Crystal & Functional & DOS within ~0.2 eV of E$_{F}$ [states/eV per atom] & Average electron speed at the Fermi level [10⁵ m/s] \\
\hline
bcc silver & DFT (LDA) & 0.279 & 13.76 \\